Relaxed structures from a DFT study of Au on Ga's site at the Ga core of the Lomer edge dislocation in GaAs (F-43m)

They can include metastable forms and reference structures, such as a clean host or a free molecule. Learned potentials proposed many of the starting structures, and made any amorphous part.

The defect in the dipole's cell (As280AuGa279, charge +2), relaxed in r2SCAN:
560
Lattice="19.9079 -20.1493 -2.0116 19.9108 20.1493 1.9971 0 0 16.0337" pbc="T T T"
Ga 19.945 -18.001 -0.007
As 22.039 -16.559 -0.008
As 18.071 -16.508 -0.008
Ga 24.434 -12.278 -0.01
Ga 20.441 -12.244 -0.01
Ga 16.55 -12.14 -0.007
Ga 12.635 -11.977 -0.007
As 26.513 -10.88 -0.01
As 22.456 -10.81 -0.009
As 10.619 -10.669 -0.008
As 14.642 -10.676 -0.007
As 18.532 -10.747 -0.011
Ga 8.636 -6.669 -0.012
Ga 12.611 -6.679 -0.004
Ga 16.522 -6.572 -0.003
Ga 20.386 -6.481 -0.006
Ga 24.39 -6.47 -0.009
Ga 28.475 -6.378 -0.01
Ga 32.583 -6.379 -0.011
As 10.632 -5.354 -0.001
As 6.722 -5.229 0.007
As 14.521 -5.236 0.014
As 18.372 -5.042 -0.001
As 22.331 -5.029 -0.007
As 26.365 -4.975 -0.01
As 34.693 -4.977 -0.012
As 30.53 -4.855 -0.011
Ga 5.521 -0.818 0.01
Ga 15.706 -0.821 0.006
Ga 1.525 -0.743 0.002
Ga 19.711 -0.745 -0.004
Ga 23.741 -0.7 -0.008
Ga 37.317 -0.699 -0.013
Ga 27.828 -0.62 -0.01
Ga 33.231 -0.62 -0.012
Ga 9.381 -1.168 0.075
Ga 11.8 -1.162 0.171
As 19.547 -19.401 1.997
Ga 18.291 -15.093 1.997
Ga 22.255 -15.135 1.995
As 20.327 -13.667 1.994
As 24.343 -13.73 1.995
As 16.477 -13.515 1.997
Ga 18.541 -9.363 1.998
Ga 22.464 -9.367 1.996
Ga 26.506 -9.391 1.995
Ga 10.619 -9.332 1.998
Ga 14.635 -9.334 1.997
As 8.612 -8.012 1.994
As 12.629 -8.017 2.001
As 16.586 -7.936 2.001
As 20.479 -7.901 1.998
As 24.471 -7.929 1.995
As 28.516 -7.875 1.994
Ga 10.609 -4.028 2.01
Ga 6.823 -3.862 2.009
Ga 14.404 -3.859 2.006
Ga 18.178 -3.627 1.999
Ga 22.145 -3.598 1.997
Ga 26.231 -3.52 1.994
Ga 34.827 -3.521 1.992
Ga 30.53 -3.361 1.993
As 8.778 -2.521 2.014
As 5.103 -2.215 2.008
As 16.123 -2.211 2.006
As 20.061 -2.148 1.999
As 24.069 -2.117 1.996
As 36.987 -2.117 1.991
As 28.23 -2.022 1.994
As 32.828 -2.023 1.992
Ga 8.174 1.934 2.018
Ga 13.048 1.942 2.024
Ga 4.046 2.107 2.007
Ga 17.189 2.103 2.004
Ga 21.201 2.147 1.998
Ga 25.136 2.206 1.996
Ga 35.922 2.207 1.99
Ga 28.796 2.684 1.993
Ga 32.261 2.683 1.992
As 10.613 3.116 2.007
As 6.233 3.481 2.006
As 15 3.473 2.006
As 19.105 3.586 1.999
As 23.075 3.64 1.997
As 26.774 3.936 1.994
As 34.283 3.936 1.992
As 30.529 4.281 1.993
Ga 8.601 7.729 2.003
Ga 12.633 7.724 2.001
Ga 16.702 7.856 1.994
Ga 20.702 7.896 1.995
Ga 24.598 8.008 1.993
Ga 28.515 8.172 1.991
As 10.619 9.245 2
As 14.63 9.262 1.998
As 18.683 9.325 1.995
As 22.61 9.394 1.994
As 26.507 9.473 1.991
Ga 24.632 13.578 1.995
Ga 16.76 13.676 1.999
Ga 20.762 13.663 1.998
As 18.819 15.118 1.998
As 22.778 15.105 1.999
As 12.441 -2.526 2.063
Ga 19.945 -18 4
As 22.038 -16.558 4
As 18.071 -16.508 4.001
Ga 24.435 -12.279 4
Ga 20.445 -12.249 4.001
Ga 16.549 -12.141 4.002
Ga 12.635 -11.977 4.003
As 26.514 -10.881 3.999
As 18.536 -10.754 4.001
As 22.457 -10.811 4
As 10.618 -10.671 4.003
As 14.641 -10.676 4.002
Ga 8.623 -6.681 4.003
Ga 12.604 -6.674 4.003
Ga 16.511 -6.566 4.002
Ga 20.381 -6.478 4.001
Ga 24.388 -6.469 3.999
Ga 28.475 -6.377 3.998
Ga 32.583 -6.379 3.997
As 10.61 -5.376 4.002
As 6.718 -5.231 4.005
As 14.512 -5.227 4.003
As 18.365 -5.038 4.002
As 22.328 -5.028 4.001
As 26.364 -4.975 3.999
As 34.692 -4.977 3.997
As 30.529 -4.855 3.998
Ga 9.388 -1.221 4.004
Ga 11.82 -1.212 4.003
Ga 5.534 -0.815 4.007
Ga 15.685 -0.811 4.005
Ga 1.528 -0.742 4.008
Ga 19.706 -0.742 4.002
Ga 23.739 -0.698 4
Ga 37.317 -0.698 3.995
Ga 27.827 -0.62 3.998
Ga 33.231 -0.62 3.996
As 7.735 0.535 4.006
As 13.481 0.538 4.007
As 3.665 0.701 4.008
As 17.563 0.697 4.003
As 21.595 0.747 4.001
As 25.63 0.819 4
As 35.427 0.821 3.995
As 29.286 1.347 3.998
As 31.771 1.347 3.997
Ga 10.612 4.651 4.005
Ga 6.399 4.927 4.006
Ga 14.83 4.926 4.005
Ga 18.89 5.009 4.003
Ga 22.857 5.055 4.001
Ga 26.684 5.308 3.997
Ga 34.374 5.308 3.995
Ga 30.53 5.58 3.997
As 8.58 6.222 4.006
As 12.65 6.218 4.005
As 16.799 6.41 4.005
As 20.818 6.477 4.002
As 24.67 6.635 3.999
As 28.52 6.841 3.996
As 32.538 6.841 3.995
Ga 10.62 10.75 4.005
Ga 14.641 10.753 4.004
Ga 18.678 10.769 4.004
Ga 22.606 10.784 3.999
Ga 26.515 10.819 3.992
As 16.676 12.215 4.004
As 20.663 12.239 4.002
As 24.56 12.213 3.999
As 12.632 12.273 4.005
Ga 19.001 16.549 4.003
Ga 22.963 16.519 4.003
As 21.083 18.001 4.002
As 12.441 -2.527 5.944
As 19.547 -19.4 6.005
Ga 18.292 -15.093 6.005
Ga 22.256 -15.136 6.005
As 20.328 -13.668 6.007
As 24.346 -13.733 6.004
As 16.478 -13.515 6.007
Ga 18.542 -9.364 6.005
Ga 22.464 -9.367 6.004
Ga 26.507 -9.391 6.003
Ga 10.619 -9.332 6.008
Ga 14.635 -9.334 6.007
As 8.611 -8.014 6.012
As 12.629 -8.017 6.005
As 16.588 -7.937 6.002
As 20.479 -7.901 6.004
As 24.471 -7.929 6.003
As 28.516 -7.875 6.003
Ga 10.609 -4.029 5.994
Ga 6.823 -3.862 6.001
Ga 14.404 -3.859 6.001
Ga 18.178 -3.627 6.005
Ga 22.145 -3.598 6.004
Ga 26.231 -3.52 6.002
Ga 34.827 -3.521 6.001
Ga 30.53 -3.361 6.002
As 8.777 -2.521 5.993
As 5.103 -2.215 6.006
As 16.123 -2.211 6.003
As 20.061 -2.148 6.004
As 24.069 -2.117 6.004
As 36.987 -2.118 5.999
As 28.23 -2.022 6.002
As 32.828 -2.022 6.001
Ga 8.174 1.934 5.995
Ga 13.046 1.94 5.992
Ga 4.045 2.107 6.008
Ga 17.189 2.103 6.002
Ga 21.201 2.147 6.004
Ga 25.137 2.207 6.004
Ga 35.922 2.208 5.998
Ga 28.796 2.685 6.002
Ga 32.261 2.684 6.001
As 10.612 3.116 6.005
As 6.233 3.481 6.007
As 14.999 3.471 6.005
As 19.105 3.586 6.006
As 23.075 3.64 6.005
As 26.774 3.937 6.002
As 34.283 3.937 6
As 30.529 4.282 6.001
Ga 8.602 7.728 6.008
Ga 12.633 7.724 6.009
Ga 16.702 7.856 6.015
Ga 20.702 7.896 6.008
Ga 24.6 8.012 6.002
Ga 28.513 8.172 6.001
As 10.619 9.245 6.01
As 14.63 9.262 6.01
As 18.684 9.324 6.013
As 22.61 9.394 6.006
As 26.51 9.479 6.001
Ga 24.631 13.581 6.003
Ga 16.759 13.676 6.008
Ga 20.761 13.664 6.006
As 18.817 15.118 6.006
As 22.775 15.105 6.005
Ga 11.798 -1.165 7.835
Ga 9.38 -1.167 7.934
Ga 19.948 -18.001 8.009
As 22.043 -16.56 8.009
As 18.073 -16.508 8.01
Ga 24.435 -12.28 8.008
Ga 20.442 -12.245 8.012
Ga 16.55 -12.14 8.011
Ga 12.635 -11.977 8.013
As 26.514 -10.882 8.007
As 22.457 -10.811 8.008
As 10.619 -10.669 8.015
As 14.642 -10.676 8.011
As 18.533 -10.747 8.015
Ga 8.635 -6.672 8.017
Ga 12.612 -6.68 8.009
Ga 16.523 -6.574 8.006
Ga 20.386 -6.48 8.008
Ga 24.39 -6.47 8.007
Ga 28.475 -6.377 8.006
Ga 32.583 -6.378 8.006
As 10.63 -5.36 8.002
As 6.724 -5.228 8.003
As 14.523 -5.238 7.991
As 18.372 -5.041 8.006
As 22.331 -5.029 8.007
As 26.365 -4.975 8.007
As 34.693 -4.976 8.005
As 30.529 -4.854 8.006
Ga 5.521 -0.818 8.003
Ga 15.706 -0.823 8.004
Ga 1.525 -0.743 8.014
Ga 19.711 -0.745 8.008
Ga 23.741 -0.699 8.008
Ga 37.317 -0.698 8.003
Ga 27.828 -0.62 8.007
Ga 33.231 -0.62 8.004
As 13.499 0.537 7.987
As 7.711 0.553 7.999
As 3.66 0.704 8.013
As 17.57 0.698 8.005
As 21.598 0.747 8.008
As 25.631 0.819 8.008
As 35.427 0.821 8.003
As 29.286 1.347 8.006
As 31.772 1.347 8.005
Ga 10.613 4.653 7.999
Ga 6.402 4.922 8.011
Ga 14.814 4.89 8.02
Ga 18.885 5.004 8.012
Ga 22.855 5.055 8.009
Ga 26.683 5.308 8.007
Ga 34.374 5.308 8.005
Ga 30.529 5.58 8.005
As 8.58 6.221 8.013
As 12.65 6.212 8.014
As 16.785 6.39 8.023
As 20.814 6.473 8.013
As 24.669 6.635 8.007
As 28.519 6.841 8.007
As 32.538 6.841 8.005
Ga 10.62 10.751 8.014
Ga 14.64 10.754 8.014
Ga 18.68 10.774 8.014
Ga 22.607 10.785 8.011
Ga 26.515 10.817 8.01
As 16.676 12.215 8.013
As 20.665 12.242 8.011
As 24.561 12.214 8.008
As 12.632 12.273 8.014
Ga 19.001 16.55 8.01
Ga 22.963 16.519 8.007
As 21.083 18.001 8.008
As 12.454 -2.491 9.754
As 8.813 -2.543 9.917
As 19.55 -19.4 10.014
Ga 18.293 -15.093 10.014
Ga 22.258 -15.137 10.013
As 20.329 -13.669 10.014
As 24.348 -13.735 10.012
As 16.478 -13.516 10.015
Ga 18.533 -9.353 10.02
Ga 22.463 -9.367 10.012
Ga 26.506 -9.391 10.011
Ga 10.622 -9.33 10.019
Ga 14.637 -9.332 10.015
As 8.613 -8.01 10.019
As 12.632 -8.012 10.016
As 16.578 -7.92 10.023
As 20.478 -7.9 10.013
As 24.47 -7.929 10.012
As 28.516 -7.875 10.011
Ga 10.649 -4.043 10.026
Ga 6.812 -3.876 10.006
Ga 14.407 -3.851 9.97
Ga 18.191 -3.638 10.011
Ga 22.149 -3.601 10.012
Ga 26.233 -3.521 10.011
Ga 34.828 -3.521 10.009
Ga 30.531 -3.361 10.01
As 5.108 -2.212 10.011
As 16.143 -2.217 10.004
As 20.066 -2.15 10.01
As 24.07 -2.117 10.012
As 36.989 -2.117 10.007
As 28.231 -2.022 10.011
As 32.829 -2.022 10.009
Ga 8.2 1.945 9.976
Ga 12.984 1.867 9.995
Ga 4.053 2.107 10.012
Ga 17.185 2.088 10.012
Ga 21.199 2.144 10.012
Ga 25.135 2.206 10.012
Ga 35.924 2.207 10.007
Ga 28.796 2.684 10.01
Ga 32.262 2.684 10.009
As 10.604 3.12 10.009
As 14.97 3.416 10.036
As 6.244 3.477 10.018
As 19.099 3.579 10.016
As 23.073 3.639 10.013
As 26.773 3.936 10.011
As 34.284 3.936 10.009
As 30.529 4.281 10.009
Ga 8.603 7.727 10.017
Ga 12.631 7.72 10.018
Ga 16.702 7.854 10.019
Ga 20.701 7.896 10.016
Ga 24.598 8.008 10.013
Ga 28.515 8.173 10.012
As 10.619 9.244 10.018
As 14.629 9.26 10.018
As 18.683 9.325 10.018
As 22.61 9.394 10.015
As 26.507 9.474 10.014
Ga 24.633 13.58 10.013
Ga 16.76 13.676 10.017
Ga 20.763 13.666 10.015
As 18.819 15.119 10.014
As 22.779 15.106 10.011
Ga 19.948 -18.001 12.019
As 22.043 -16.56 12.017
As 18.073 -16.509 12.018
Ga 24.435 -12.28 12.016
Ga 20.443 -12.246 12.017
Ga 16.549 -12.14 12.019
Ga 12.636 -11.978 12.02
As 26.514 -10.882 12.015
As 18.534 -10.751 12.018
As 22.457 -10.811 12.016
As 10.619 -10.672 12.02
As 14.642 -10.675 12.019
Ga 8.634 -6.67 12.021
Ga 12.632 -6.675 12.019
Ga 16.488 -6.534 12.019
Ga 20.382 -6.481 12.017
Ga 24.388 -6.47 12.016
Ga 28.475 -6.378 12.015
Ga 32.583 -6.379 12.014
As 10.638 -5.365 12.019
As 6.731 -5.216 12.022
As 14.491 -5.167 12.02
As 18.368 -5.039 12.019
As 22.328 -5.029 12.017
As 26.364 -4.975 12.015
As 34.694 -4.976 12.013
As 30.529 -4.855 12.014
Au 12.303 -1.659 12.014
Ga 8.902 -1.45 12.021
Ga 15.746 -0.86 12.023
Ga 5.496 -0.832 12.024
Ga 19.719 -0.754 12.018
Ga 1.525 -0.747 12.025
Ga 23.742 -0.701 12.017
Ga 37.319 -0.699 12.012
Ga 27.829 -0.621 12.015
Ga 33.232 -0.62 12.013
As 13.515 0.49 12.031
As 7.737 0.606 12.023
As 3.662 0.713 12.024
As 17.581 0.696 12.02
As 21.599 0.747 12.017
As 25.631 0.819 12.017
As 35.429 0.82 12.011
As 29.286 1.347 12.014
As 31.772 1.347 12.013
Ga 10.61 4.648 12.023
Ga 6.406 4.921 12.023
Ga 14.816 4.891 12.021
Ga 18.884 5.002 12.019
Ga 22.854 5.052 12.018
Ga 26.683 5.307 12.015
Ga 34.375 5.307 12.013
Ga 30.53 5.579 12.014
As 8.582 6.22 12.023
As 12.649 6.208 12.022
As 16.785 6.39 12.021
As 20.813 6.472 12.019
As 24.668 6.632 12.016
As 28.52 6.839 12.014
As 32.539 6.84 12.013
Ga 10.62 10.75 12.022
Ga 14.639 10.753 12.021
Ga 18.681 10.773 12.02
Ga 22.608 10.787 12.019
Ga 26.517 10.819 12.017
As 16.676 12.215 12.02
As 20.666 12.242 12.018
As 24.564 12.217 12.018
As 12.632 12.273 12.021
Ga 19.004 16.549 12.019
Ga 22.964 16.514 12.016
As 21.088 18.001 12.016
As 19.547 -19.401 14.023
Ga 18.292 -15.093 14.022
Ga 22.257 -15.136 14.022
As 20.328 -13.669 14.021
As 24.346 -13.733 14.02
As 16.478 -13.516 14.023
Ga 18.534 -9.353 14.018
Ga 22.462 -9.367 14.02
Ga 26.506 -9.391 14.02
Ga 10.623 -9.33 14.021
Ga 14.637 -9.332 14.023
As 8.613 -8.011 14.022
As 12.632 -8.012 14.023
As 16.578 -7.92 14.015
As 20.478 -7.9 14.022
As 24.47 -7.929 14.02
As 28.516 -7.875 14.019
Ga 10.654 -4.035 14.006
Ga 6.811 -3.877 14.038
Ga 18.192 -3.639 14.026
Ga 22.15 -3.601 14.022
Ga 26.233 -3.521 14.02
Ga 34.828 -3.522 14.018
Ga 30.531 -3.362 14.019
As 5.109 -2.212 14.036
As 16.145 -2.217 14.04
As 20.067 -2.15 14.026
As 24.071 -2.117 14.021
As 36.99 -2.118 14.016
As 28.232 -2.022 14.019
As 32.829 -2.023 14.017
Ga 4.053 2.107 14.037
Ga 17.186 2.087 14.028
Ga 21.199 2.143 14.022
Ga 25.135 2.205 14.021
Ga 35.924 2.207 14.016
Ga 28.796 2.683 14.019
Ga 32.262 2.683 14.018
As 10.605 3.121 14.037
As 14.973 3.42 14.01
As 6.244 3.477 14.028
As 19.099 3.579 14.023
As 23.073 3.637 14.021
As 26.773 3.935 14.019
As 34.284 3.935 14.017
As 30.529 4.28 14.018
Ga 8.603 7.727 14.029
Ga 12.631 7.721 14.026
Ga 16.702 7.854 14.023
Ga 20.701 7.895 14.022
Ga 24.598 8.008 14.02
Ga 28.514 8.17 14.018
As 10.619 9.245 14.026
As 14.629 9.26 14.024
As 18.683 9.325 14.023
As 22.61 9.393 14.021
As 26.508 9.473 14.019
Ga 24.637 13.585 14.02
Ga 16.76 13.676 14.024
Ga 20.764 13.665 14.022
As 18.82 15.119 14.023
As 22.78 15.107 14.022
Ga 14.406 -3.846 14.067
As 8.812 -2.543 14.124
Ga 8.2 1.943 14.071
Ga 12.988 1.876 14.058
As 12.454 -2.479 14.284
As 7.711 0.553 16.047
As 3.661 0.703 16.036
As 17.571 0.699 16.035
As 21.598 0.747 16.027
As 25.631 0.819 16.026
As 35.427 0.82 16.02
As 29.286 1.347 16.023
As 31.772 1.347 16.022
Ga 10.613 4.654 16.046
Ga 6.402 4.922 16.035
Ga 14.815 4.892 16.025
Ga 18.885 5.004 16.027
Ga 22.854 5.052 16.025
Ga 26.683 5.306 16.023
Ga 34.375 5.307 16.021
Ga 30.53 5.579 16.022
As 8.58 6.221 16.033
As 12.65 6.213 16.029
As 16.786 6.391 16.02
As 20.814 6.472 16.025
As 24.668 6.632 16.023
As 28.52 6.839 16.022
As 32.539 6.84 16.021
Ga 10.62 10.751 16.03
Ga 14.64 10.754 16.028
Ga 18.681 10.773 16.026
Ga 22.608 10.786 16.023
Ga 26.516 10.818 16.022
As 16.676 12.215 16.028
As 20.666 12.242 16.026
As 24.564 12.217 16.022
As 12.632 12.273 16.029
Ga 19.004 16.548 16.028
Ga 22.964 16.513 16.028
As 21.088 18.001 16.027
As 13.5 0.541 16.063
